DFT results

Crystal  Case  Theory  Remark  Result
amorphous mixed oxide of indium, gallium and zinc in the atomic proportions 2:1:3  O atom (bonded to 1 In, 1 Ga and 2 Zn; 2.84 Å from the defect) at an O vacancy holding one H (charge -1; as H on metal; the missing O was bonded to 2 In and 2 Zn; nearest metals In at 1.4 Å, In at 2.3 Å, Zn at 2.4 Å, Zn at 3.1 Å and Zn at 3.1 Å)  r2SCAN meta-GGA  not checked against measurements; a learned potential made the glass; it may ionize in a larger cell; metals trap two of the electrons, and in HSE06 such forms are almost never as stable as charge +1; without the cell's charged background, about 0.2 eV higher per unit of positive charge; with the core hole its sign may differ  ΔE_B(O 1s, initial state) with respect to the pristine-film O average 0.47 eV; ΔE_B(O 1s, initial state) with respect to the same site in the defect-free cell -0.08 eV
amorphous Ga-Zn oxide (Ga:Zn = 1:5)  O atom (bonded to 4 Zn; 2.92 Å from the defect) (the lower in shift of 2 such) at an O vacancy holding one H (charge +1; as H on metal; the missing O was bonded to 5 Zn; nearest metals Zn at 1.9 Å, Zn at 2.3 Å, Zn at 2.3 Å, Zn at 2.4 Å and Zn at 2.7 Å)  r2SCAN meta-GGA  not checked against measurements; a learned potential made the glass; without the cell's charged background, about 0.2 eV higher per unit of positive charge; with the core hole its sign may differ  ΔE_B(O 1s, initial state) with respect to the pristine-film O average 0.09 eV; ΔE_B(O 1s, initial state) with respect to the same site in the defect-free cell 0.19 eV
a-In2O3  O atom (bonded to 4 In; 3.74 Å from the defect) at interstitial H (charge -1; as a hydroxyl; nearest metals In at 2.5 Å, In at 2.6 Å, In at 2.7 Å, In at 2.8 Å and In at 2.9 Å)  r2SCAN meta-GGA  not checked against measurements; a learned potential made the glass; it may ionize in a larger cell; metals trap two of the electrons, and in HSE06 such forms are almost never as stable as charge +1; includes a lasting rearrangement of the glass; without the cell's charged background, about 0.2 eV higher per unit of positive charge; with the core hole its sign may differ  ΔE_B(O 1s, initial state) with respect to the pristine-film O average 0.46 eV; ΔE_B(O 1s, initial state) with respect to the same site in the defect-free cell 0.20 eV
amorphous Ga-Zn-O with Ga:Zn = 2:1  O atom (bonded to 2 Ga and 1 Zn; 3.58 Å from the defect) at interstitial H (charge -1; as H on metal; nearest metals Ga at 1.5 Å, Zn at 2.4 Å, Ga at 2.5 Å, Ga at 2.9 Å and Ga at 3.3 Å)  r2SCAN meta-GGA  not checked against measurements; a learned potential made the glass; usually not the lowest form at this charge; without the cell's charged background, about 0.2 eV higher per unit of positive charge; with the core hole its sign may differ  ΔE_B(O 1s, initial state) with respect to the pristine-film O average -0.30 eV; ΔE_B(O 1s, initial state) with respect to the same site in the defect-free cell -0.09 eV
amorphous In-Zn-O with In:Zn = 1:3  O atom (bonded to 2 In and 2 Zn; 2.86 Å from the defect) at interstitial H (charge -1; as H on metal; nearest metals In at 1.8 Å, Zn at 2.5 Å, Zn at 2.6 Å, Zn at 2.7 Å and Zn at 3.2 Å)  r2SCAN meta-GGA  not checked against measurements; a learned potential made the glass; usually not the lowest form at this charge; without the cell's charged background, about 0.2 eV higher per unit of positive charge; with the core hole its sign may differ  ΔE_B(O 1s, initial state) with respect to the pristine-film O average -0.04 eV; ΔE_B(O 1s, initial state) with respect to the same site in the defect-free cell -0.05 eV
amorphous In-Ga oxide (In:Ga = 1:2)  O atom (bonded to 3 Ga; 2.64 Å from the defect) at an O vacancy (charge 0; the missing O was bonded to 2 In and 2 Ga; nearest metals Ga at 1.5 Å, In at 1.8 Å, In at 2.2 Å, Ga at 2.5 Å and Ga at 3.7 Å)  r2SCAN meta-GGA  not checked against measurements; a learned potential made the glass; with the core hole its sign may differ  ΔE_B(O 1s, initial state) with respect to the pristine-film O average 0.30 eV; ΔE_B(O 1s, initial state) with respect to the same site in the defect-free cell -0.02 eV
amorphous Ga2O3  O atom (bonded to 3 Ga; 3.63 Å from the defect) at interstitial H (charge -1; as a hydroxyl; nearest metals Ga at 2.3 Å, Ga at 2.3 Å, Ga at 2.4 Å, Ga at 2.5 Å and Ga at 2.9 Å)  r2SCAN meta-GGA  not checked against measurements; a learned potential made the glass; metals trap two of the electrons; includes a lasting rearrangement of the glass; without the cell's charged background, about 0.2 eV higher per unit of positive charge; with the core hole its sign may differ  ΔE_B(O 1s, initial state) with respect to the pristine-film O average 0.24 eV; ΔE_B(O 1s, initial state) with respect to the same site in the defect-free cell 0.09 eV
amorphous mixed oxide of indium, gallium and zinc in the atomic proportions 1:1:4  O atom (bonded to 3 In and 1 Zn; 3.16 Å from the defect) at an O vacancy with one H 4.2 Å away (charge -1; as H on metal; the missing O was bonded to 4 Zn; the metals nearest to the vacant site are Zn at 1.5 Å, Zn at 1.7 Å, In at 2.1 Å, Zn at 2.7 Å and Zn at 3.3 Å)  r2SCAN meta-GGA  not checked against measurements; a learned potential made the glass; it may ionize in a larger cell; metals trap two of the electrons, and in HSE06 such forms are almost never as stable as charge +1; without the cell's charged background, about 0.2 eV higher per unit of positive charge; with the core hole its sign may differ  ΔE_B(O 1s, initial state) with respect to the pristine-film O average -0.37 eV; ΔE_B(O 1s, initial state) with respect to the same site in the defect-free cell -0.43 eV
amorphous In-Zn-O with In:Zn = 2:1  O atom (neighbours In at 2.02 Å (which has 4 O), In at 2.08 Å (5 O), In at 2.32 Å (6 O), In at 2.44 Å (6 O); 2.48 Å from the defect) at an O vacancy (charge +2; the missing O was bonded to 3 In; nearest metals In at 2.3 Å, In at 2.3 Å, In at 2.4 Å, Zn at 3.1 Å and In at 3.6 Å)  r2SCAN meta-GGA  not checked against measurements; a learned potential made the glass; without the cell's charged background, about 0.2 eV higher per unit of positive charge; with the core hole its sign may differ  ΔE_B(O 1s, initial state) with respect to the pristine-film O average 0.75 eV; ΔE_B(O 1s, initial state) with respect to the same site in the defect-free cell 0.79 eV
amorphous mixed oxide of indium, gallium and zinc in the atomic proportions 1:4:1  O atom (bonded to 3 Ga; 3.65 Å from the defect) (the lower in shift of 2 such) at an O vacancy holding two H (charge +2; as one H on metal and a hydroxyl; the missing O was bonded to 2 Ga and 1 Zn; nearest metals Ga at 1.9 Å, Ga at 2.2 Å, Zn at 2.6 Å, Ga at 3.0 Å and Ga at 3.6 Å)  r2SCAN meta-GGA  not checked against measurements; a learned potential made the glass; without the cell's charged background, about 0.2 eV higher per unit of positive charge; with the core hole its sign may differ  ΔE_B(O 1s, initial state) with respect to the pristine-film O average 0.09 eV; ΔE_B(O 1s, initial state) with respect to the same site in the defect-free cell 0.16 eV
amorphous Ga-Zn-O with Ga:Zn = 1:1  O atom (bonded to 2 Ga and 1 Zn; 2.74 Å from the defect) at interstitial H (charge -1; as H on metal; nearest metals Zn at 1.6 Å, Zn at 2.0 Å, Zn at 3.2 Å, Ga at 3.2 Å and Zn at 3.5 Å)  r2SCAN meta-GGA  not checked against measurements; a learned potential made the glass; usually not the lowest form at this charge; without the cell's charged background, about 0.2 eV higher per unit of positive charge; with the core hole its sign may differ  ΔE_B(O 1s, initial state) with respect to the pristine-film O average -0.26 eV; ΔE_B(O 1s, initial state) with respect to the same site in the defect-free cell -0.04 eV
amorphous In-Ga-Zn oxide (In:Ga:Zn = 10:1:1)  O atom (bonded to 4 In; 3.37 Å from the defect) at an O vacancy (charge 0; the missing O was bonded to 4 In; nearest metals In at 1.4 Å, In at 2.1 Å, In at 2.2 Å, In at 2.5 Å and In at 3.8 Å)  r2SCAN meta-GGA  not checked against measurements; a learned potential made the glass; it may ionize in a larger cell; with the core hole its sign may differ  ΔE_B(O 1s, initial state) with respect to the pristine-film O average 0.57 eV; ΔE_B(O 1s, initial state) with respect to the same site in the defect-free cell 0.07 eV
amorphous mixed oxide of indium, gallium and zinc in the atomic proportions 3:2:1  O atom (neighbours In at 2.11 Å (which has 6 O), In at 2.16 Å (6 O), Zn at 2.27 Å (5 O), In at 2.32 Å (6 O)), sample 3, generated by quenching, no defect introduced  r2SCAN meta-GGA  not checked against measurements; a learned potential made the glass  ΔE_B(O 1s, initial state) with respect to the pristine-film O average -0.13 eV
amorphous In-Ga-O with In:Ga = 1:5  O atom (bonded to 3 Ga; 2.97 Å from the defect) at an O vacancy with one H 2.8 Å away (charge -1; as H on metal; the missing O was bonded to 3 Ga; the metals nearest to the vacant site are Ga at 1.5 Å, Ga at 1.7 Å, Ga at 2.2 Å, Ga at 3.2 Å and Ga at 3.3 Å)  r2SCAN meta-GGA  not checked against measurements; a learned potential made the glass; metals trap two of the electrons, and in HSE06 such forms are almost never as stable as charge +1; without the cell's charged background, about 0.2 eV higher per unit of positive charge; with the core hole its sign may differ  ΔE_B(O 1s, initial state) with respect to the pristine-film O average -0.23 eV; ΔE_B(O 1s, initial state) with respect to the same site in the defect-free cell -0.10 eV
amorphous mixed oxide of indium, gallium and zinc in the atomic proportions 2:1:1  O atom (neighbours Zn at 1.98 Å (which has 4 O), In at 2.11 Å (6 O), In at 2.18 Å (6 O), In at 2.19 Å (5 O); 2.28 Å from the defect) at an O vacancy (charge +2; the missing O was bonded to 3 In and 1 Zn; nearest metals In at 2.2 Å, In at 2.4 Å, In at 2.4 Å, Zn at 2.9 Å and Ga at 3.5 Å)  r2SCAN meta-GGA  not checked against measurements; a learned potential made the glass; includes a lasting rearrangement of the glass; without the cell's charged background, about 0.2 eV higher per unit of positive charge; with the core hole its sign may differ  ΔE_B(O 1s, initial state) with respect to the pristine-film O average 0.24 eV; ΔE_B(O 1s, initial state) with respect to the same site in the defect-free cell 0.63 eV
amorphous mixed oxide of indium, gallium and zinc in the atomic proportions 5:1:3  O atom (bonded to 2 In and 2 Zn; 3.49 Å from the defect) at an O vacancy holding one H (charge -1; as H on metal; the missing O was bonded to 4 In; nearest metals In at 1.8 Å, In at 1.9 Å, In at 2.1 Å, In at 2.8 Å and Ga at 3.7 Å)  r2SCAN meta-GGA  not checked against measurements; a learned potential made the glass; it may ionize in a larger cell; metals trap two of the electrons, and in HSE06 such forms are almost never as stable as charge +1; without the cell's charged background, about 0.2 eV higher per unit of positive charge; with the core hole its sign may differ  ΔE_B(O 1s, initial state) with respect to the pristine-film O average -0.16 eV; ΔE_B(O 1s, initial state) with respect to the same site in the defect-free cell -0.03 eV
amorphous mixed oxide of indium, gallium and zinc in the atomic proportions 2:1:2  O atom (bonded to 1 Ga and 2 Zn; to 1 In, 1 Ga and 2 Zn without the defect; 3.37 Å from the defect) at an O vacancy (charge 0; the missing O was bonded to 3 In and 1 Zn; nearest metals In at 1.7 Å, Zn at 1.8 Å, In at 2.1 Å, In at 2.6 Å and Zn at 3.5 Å)  r2SCAN meta-GGA  not checked against measurements; a learned potential made the glass; with the core hole its sign may differ  ΔE_B(O 1s, initial state) with respect to the pristine-film O average 0.34 eV; ΔE_B(O 1s, initial state) with respect to the same site in the defect-free cell -0.08 eV
amorphous InGaZnO4 (cooled at 3 K/ps)  O atom (bonded to 2 In and 2 Ga; 2.84 Å from the defect) at an O vacancy with one H 2.9 Å away (charge -1; as H on metal; the missing O was bonded to 3 In; the metals nearest to the vacant site are In at 1.9 Å, In at 1.9 Å, In at 2.0 Å, Zn at 2.9 Å and Ga at 3.5 Å)  r2SCAN meta-GGA  not checked against measurements; a learned potential made the glass; metals trap two of the electrons, and in HSE06 such forms are almost never as stable as charge +1; includes a lasting rearrangement of the glass; without the cell's charged background, about 0.2 eV higher per unit of positive charge; with the core hole its sign may differ  ΔE_B(O 1s, initial state) with respect to the pristine-film O average 0.39 eV; ΔE_B(O 1s, initial state) with respect to the same site in the defect-free cell -0.10 eV
amorphous mixed oxide of indium, gallium and zinc in the atomic proportions 1:3:2  O atom (bonded to 2 In and 1 Ga; 3.15 Å from the defect) at interstitial H (charge -1; as a hydroxyl; nearest metals Ga at 2.4 Å, Zn at 2.4 Å, In at 2.7 Å, Ga at 3.0 Å and Ga at 3.0 Å)  r2SCAN meta-GGA  not checked against measurements; a learned potential made the glass; metals trap two of the electrons, and in HSE06 such forms are almost never as stable as charge +1; without the cell's charged background, about 0.2 eV higher per unit of positive charge; with the core hole its sign may differ  ΔE_B(O 1s, initial state) with respect to the pristine-film O average -0.54 eV; ΔE_B(O 1s, initial state) with respect to the same site in the defect-free cell -0.08 eV
amorphous In-Zn-O with In:Zn = 5:1  O atom (neighbours Zn at 2.06 Å (which has 4 O), In at 2.17 Å (5 O), In at 2.22 Å (6 O), In at 2.33 Å (5 O); 2.49 Å from the defect) at an O vacancy (charge 0; the missing O was bonded to 3 In and 1 Zn; nearest metals In at 2.1 Å, Zn at 2.1 Å, In at 2.1 Å, In at 2.4 Å and In at 3.8 Å)  r2SCAN meta-GGA  not checked against measurements; a learned potential made the glass; it may ionize in a larger cell; with the core hole its sign may differ  ΔE_B(O 1s, initial state) with respect to the pristine-film O average 0.65 eV; ΔE_B(O 1s, initial state) with respect to the same site in the defect-free cell 0.50 eV
amorphous In-Ga-O with In:Ga = 1:1  O atom (bonded to 2 In and 1 Ga; 1.26 Å from the defect) at interstitial H (charge +1; as a hydroxyl; nearest metals Ga at 2.4 Å, Ga at 2.5 Å, In at 2.6 Å, In at 2.6 Å and In at 2.7 Å)  r2SCAN meta-GGA  not checked against measurements; a learned potential made the glass; without the cell's charged background, about 0.2 eV higher per unit of positive charge; with the core hole its sign may differ  ΔE_B(O 1s, initial state) with respect to the pristine-film O average 0.13 eV; ΔE_B(O 1s, initial state) with respect to the same site in the defect-free cell 0.59 eV
amorphous mixed oxide of indium, gallium and zinc in the atomic proportions 3:1:1  O atom (bonded to 2 In and 3 Zn; to 1 In and 3 Zn without the defect; 3.87 Å from the defect) at an O vacancy holding two H (charge +2; as one H on metal and a hydroxyl; the missing O was bonded to 1 In and 2 Ga; nearest metals Ga at 1.9 Å, Ga at 2.2 Å, In at 2.8 Å, In at 3.4 Å and In at 3.5 Å)  r2SCAN meta-GGA  not checked against measurements; a learned potential made the glass; without the cell's charged background, about 0.2 eV higher per unit of positive charge; with the core hole its sign may differ  ΔE_B(O 1s, initial state) with respect to the pristine-film O average -0.30 eV; ΔE_B(O 1s, initial state) with respect to the same site in the defect-free cell 0.01 eV
amorphous mixed oxide of indium, gallium and zinc in the atomic proportions 5:1:6  O atom (bonded to 1 In and 3 Zn; 3.92 Å from the defect) at an O vacancy holding two H (charge +2; as one H on metal and a hydroxyl; the missing O was bonded to 4 Zn; nearest metals Zn at 1.9 Å, Zn at 1.9 Å, Zn at 2.0 Å, Zn at 2.0 Å and Ga at 3.6 Å)  r2SCAN meta-GGA  not checked against measurements; a learned potential made the glass; without the cell's charged background, about 0.2 eV higher per unit of positive charge; with the core hole its sign may differ  ΔE_B(O 1s, initial state) with respect to the pristine-film O average 0.13 eV; ΔE_B(O 1s, initial state) with respect to the same site in the defect-free cell 0.08 eV
amorphous In-Ga-Zn oxide (In:Ga:Zn = 4:1:1)  O atom (bonded to 4 In; 3.61 Å from the defect) at interstitial H (charge -1; as a hydroxyl; nearest metals In at 2.5 Å, In at 2.7 Å, In at 2.8 Å, In at 3.2 Å and In at 3.3 Å)  r2SCAN meta-GGA  not checked against measurements; a learned potential made the glass; metals trap two of the electrons, and in HSE06 such forms are almost never as stable as charge +1; includes a lasting rearrangement of the glass; without the cell's charged background, about 0.2 eV higher per unit of positive charge; with the core hole its sign may differ  ΔE_B(O 1s, initial state) with respect to the pristine-film O average 0.20 eV; ΔE_B(O 1s, initial state) with respect to the same site in the defect-free cell -0.01 eV